Simulation summary

OFR2 run on PtPd3Se8 (C2/m) (remark: doubtful: it includes the strain energy of another functional's geometry) finished: formation energy = -0.37 eV per atom
HSE06 run on SnPO3F (P2_1/c), two-dimensional (2D) nanosheet, layer number N = 1 (remark: doubtful: it includes the strain energy of another functional's geometry) finished: formation energy = -2.14 eV per atom
r²SCAN run on Ni2Cu2Al2In (Amm2) finished: formation energy = -0.24 eV per atom
HSE06 run on PdNi5Se8 (F-43m) (remark: doubtful: it includes the strain energy of another functional's geometry) finished: formation energy = -0.34 eV per atom
HSE06 run on BaSrCrNbO6 (F-43m) (remark: not the ground state) finished: formation energy = -2.95 eV per atom
r²SCAN run on NiAg5Au2In16 (I222) finished: formation energy = -0.09 eV per atom
PBEsol run on ZnGa2S2TeSe (P1) finished: formation energy = -0.60 eV per atom
HSE06 run on Sc2VAsO8 (I-4m2) finished: formation energy = -2.73 eV per atom
HSE06 run on Zr4AlC2Sb (P-6m2) (remark: doubtful: it includes the strain energy of another functional's geometry) finished: formation energy = -0.87 eV per atom
r²SCAN run on La2Pd5PtSi (Cm) finished: formation energy = -0.96 eV per atom
LDA run on Mg3V2O8 (Cmce) (remark: doubtful: it includes the strain energy of another functional's geometry) finished: formation energy = -2.91 eV per atom
LDA run on ordered MoSe0.5Te1.5 (Cm) (remark: doubtful: it includes the strain energy of another functional's geometry) finished: formation energy = -0.39 eV per atom
r²SCAN run on BaAuIn2Ge (I4mm) finished: formation energy = -0.60 eV per atom
MACE-MPA-0+D3(BJ) (machine-learned potential) run on Zr2Sn3S7Se3 (Cm), two-dimensional (2D) nanosheet, layer number N = 1 finished: formation energy = -0.81 eV per atom
MACE-MPA-0 (machine-learned potential) run on NbIr2Rh (P4/mmm) finished: formation energy = -0.57 eV per atom
LDA run on Si6CGe5 (C2) (remark: doubtful: it includes the strain energy of another functional's geometry) finished: formation energy = 0.10 eV per atom
PBEsol run on chalcopyrite AgGaSe2 finished: formation energy = -0.41 eV per atom [experimental value: formation enthalpy = -239.4 kJ/mol (298 K, EMF)]
rev-vdW-DF2 run on MgGeN2 (I-42d) (remark: doubtful: it includes the strain energy of another functional's geometry) finished: formation energy = -0.70 eV per atom
r2SCAN+rVV10 run on Ba3SrTa2O9 (P-3m1) finished: formation energy = -3.37 eV per atom
HSE06 run on Hg4SSe3 (Amm2) finished: formation energy = -0.28 eV per atom
HSE06 run on AgBi3Te4 (I4/mmm) finished: formation energy = -0.11 eV per atom
r²SCAN run on V5CrC4 (Cm) finished: formation energy = -0.52 eV per atom
r2SCAN+D3(BJ) run on Cu2Sb2Se5 (C2/m) finished: formation energy = -0.16 eV per atom
r²SCAN run on IrCo (R-3m) finished: formation energy = 0.07 eV per atom